DFT results

1. W2AlSi3 in P4mm: mBEEF N(E) within ~0.2 eV of EF 0.337 states/eV per atom
2. cubic TaRhAgCu in F-43m, no. 216, lattice fixed to that of TaRhCoCu: HISS N(E) within ~0.2 eV of EF 0.626 states/eV per atom, mean magnitude of the group velocity on the Fermi surface 3.660 10⁵ m/s
3. CaSc2Au3 in P4/mmm: TM N(E) within ~0.2 eV of EF 0.679 states/eV per atom
4. trigonal CaLaPd2As2 in P-3m1, no. 164, uniaxially strained by +3.6% along [11-20]: DFT-LDA N(E) within ~0.2 eV of EF 0.377 states/eV per atom
5. Pd5Sn in C2: DFT (r2SCAN) N(E) within ~0.2 eV of EF 0.580 states/eV per atom
6. orthorhombic BaLa2Zn2 in Cmmm, no. 65, lattice fixed to that of BaCa2Zn2: hybrid DFT (HSE06) N(E) within ~0.2 eV of EF 1.330 states/eV per atom
7. LaWF6 in Fm-3m: hybrid DFT (HSE06) N(E) within ~0.2 eV of EF 1.619 states/eV per atom
8. tetragonal HfSb2 in P4/nmm, no. 129: vdW-DF-cx N(E) within ~0.2 eV of EF 0.381 states/eV per atom
9. orthorhombic PbSiC in Imm2, no. 44: DFT (PBEsol) N(E) within ~0.2 eV of EF 0.335 states/eV per atom
10. Fe5Sn in P-3m1: DFT (PBEsol) N(E) within ~0.2 eV of EF 0.797 states/eV per atom, spin polarization around the Fermi energy -22.93 %, largest atomic spin magnetic moment 2.472 Bohr magnetons
11. orthorhombic V2NbSb in Ama2, no. 40: DFT (PBEsol) N(E) within ~0.2 eV of EF 0.664 states/eV per atom, G_Hill 85.99 GPa, polycrystalline Young's modulus (Hill) 223.6 GPa, isotropic Poisson ratio (VRH) 0.300, polycrystalline longitudinal sound velocity 5.998 km/s, transverse wave speed cT in a polycrystalline solid 3.207 km/s
12. CoPtW2P4 in P-3m1: DFT (r2SCAN) N(E) within ~0.2 eV of EF 0.297 states/eV per atom